DFT results

At the PBEsol level, a neutral missing Mo atom (site 2 of 4) in molybdic anhydride in P1 (simulation box of 32 atoms) shows an average outward movement of the atoms coordinating the defect site of -0.457 Å and a displacement d<sub>max</sub> of the most displaced host atom of 2.369 Å.